Calculated properties

At the SCAN level, an ultrathin sheet of Hf₂ReS₃Se₃ (remark: doubtful: it includes the strain energy of another functional's geometry) shows an energy of mixing from HfSSe and ReSSe as such sheets of -26.34 meV/atom.